crystal & space group & method & result \\
\hline
Li$_{11}$Nb$_{12}$O$_{36}$ & P1 & r2SCAN meta-GGA & Bader partial charge averaged over Li sites 0.91 e; Bader partial charge averaged over Nb sites 2.88 e; Bader partial charge averaged over O sites -1.24 e \\
SrNiF$_6$ & R$\bar{3}$m & r2SCAN+U & Bader partial charge averaged over Sr sites 1.78 e; Bader partial charge averaged over Ni sites 1.89 e; Bader partial charge averaged over F sites -0.61 e \\
Bi$_2$SeSI$_2$ & Pm & r2SCAN+rVV10 & Bader partial charge averaged over Bi sites 1.21 e; Bader partial charge averaged over Se sites -0.67 e; Bader partial charge averaged over S sites -0.84 e; Bader partial charge averaged over I sites -0.45 e \\
SmMn$_6$Sn$_6$ & P6/mmm & r2SCAN meta-GGA & Bader partial charge averaged over Sm sites 1.39 e; Bader partial charge averaged over Mn sites 0.32 e; Bader partial charge averaged over Sn sites -0.55 e \\
Fe$_2$Co$_8$Rh & C2/m & r2SCAN meta-GGA & Bader partial charge averaged over Fe sites 0.22 e; Bader partial charge averaged over Co sites 0.00 e; Bader partial charge averaged over Rh sites -0.46 e \\
Rb$_2$TlAlAs$_2$ & Ibam & r2SCAN+rVV10 & Bader partial charge averaged over Rb sites 0.74 e; Bader partial charge averaged over Tl sites 0.20 e; Bader partial charge averaged over Al sites 1.91 e; Bader partial charge averaged over As sites -1.79 e \\
C$_{22}$H$_{28}$Br$_2$N$_4$O$_2$PtS$_2$ & P$\bar{1}$ & r2SCAN+rVV10 & Bader partial charge averaged over Br sites -0.43 e \\
LaY$_5$In$_3$ & P6$_3$/mcm & r2SCAN meta-GGA & Bader partial charge averaged over La sites 0.63 e; Bader partial charge averaged over Y sites 1.26 e; Bader partial charge averaged over In sites -2.31 e \\
TlAg$_3$TiTe$_4$ & P$\bar{4}$3m & r2SCAN+rVV10 & Bader partial charge averaged over Tl sites 0.52 e; Bader partial charge averaged over Ag sites 0.12 e; Bader partial charge averaged over Ti sites 1.45 e; Bader partial charge averaged over Te sites -0.58 e \\
CaCr$_2$O$_4$ & Pmmn & r2SCAN+U & Bader partial charge averaged over Ca sites 1.61 e; Bader partial charge averaged over Cr sites 1.82 e; Bader partial charge averaged over O sites -1.31 e \\
SrAuAl$_4$ & Cmcm & r2SCAN meta-GGA & Bader partial charge averaged over Sr sites 1.25 e; Bader partial charge averaged over Au sites -3.51 e; Bader partial charge averaged over Al sites 0.57 e \\
KLa$_5$Te$_8$ & I$\bar{4}$ & r2SCAN+rVV10 & Bader partial charge averaged over K sites 0.76 e; Bader partial charge averaged over La sites 1.72 e; Bader partial charge averaged over Te sites -1.17 e \\
LaAu$_2$As$_2$ & I4/mmm & r2SCAN meta-GGA & Bader partial charge averaged over La sites 1.63 e; Bader partial charge averaged over Au sites -0.29 e; Bader partial charge averaged over As sites -0.52 e \\
C$_6$H$_8$CdN$_{10}$O$_2$ & Fdd2 & r2SCAN+rVV10 & Bader partial charge averaged over Cd sites 1.36 e; Bader partial charge averaged over C sites 1.00 e; Bader partial charge averaged over O sites -1.24 e; Bader partial charge averaged over N sites -0.64 e; Bader partial charge averaged over H sites 0.19 e \\
La$_2$Rh$_4$Zn$_3$ & Cmce & r2SCAN meta-GGA & Bader partial charge averaged over La sites 1.41 e; Bader partial charge averaged over Rh sites -0.81 e; Bader partial charge averaged over Zn sites 0.14 e \\
Sr$_2$LaPuO$_6$ & P2$_1$/c & r2SCAN+U & Bader partial charge averaged over Sr sites 1.61 e; Bader partial charge averaged over La sites 2.11 e; Bader partial charge averaged over Pu sites 2.57 e; Bader partial charge averaged over O sites -1.32 e \\
CaFe$_5$As$_3$ & P2$_1$/m & r2SCAN meta-GGA & Bader partial charge averaged over Ca sites 1.35 e; Bader partial charge averaged over Fe sites 0.40 e; Bader partial charge averaged over As sites -1.12 e \\
Ag$_5$BiS$_4$ & Immm & r2SCAN meta-GGA & Bader partial charge averaged over Ag sites 0.41 e; Bader partial charge averaged over Bi sites 1.38 e; Bader partial charge averaged over S sites -0.85 e \\
TlIn$_5$Cl$_6$ & C2/m & r2SCAN+rVV10 & Bader partial charge averaged over Tl sites 0.68 e; Bader partial charge averaged over In sites 0.77 e; Bader partial charge averaged over Cl sites -0.75 e \\
Ca2CuIrO6 & C2/m & r2SCAN+U & Bader partial charge averaged over Ca sites 1.62 e; Bader partial charge averaged over Cu sites 1.26 e; Bader partial charge averaged over Ir sites 2.25 e; Bader partial charge averaged over O sites -1.12 e \\
PmN & Fm-3m & r2SCAN meta-GGA & Bader partial charge averaged over Pm sites 1.85 e; Bader partial charge averaged over N sites -1.85 e \\
Y$_3$Ru$_2$Hg & P4/mmm & r2SCAN meta-GGA & Bader partial charge averaged over Y sites 1.53 e; Bader partial charge averaged over Ru sites -1.73 e; Bader partial charge averaged over Hg sites -1.14 e \\
Ag$_3$VSe$_4$ & Pmn2$_1$ & r2SCAN+rVV10 & Bader partial charge averaged over Ag sites 0.38 e; Bader partial charge averaged over V sites 1.44 e; Bader partial charge averaged over Se sites -0.64 e \\
InAl2Cl8 & C2/m & r2SCAN+rVV10 & Bader partial charge averaged over In sites 1.30 e; Bader partial charge averaged over Al sites 2.45 e; Bader partial charge averaged over Cl sites -0.78 e \\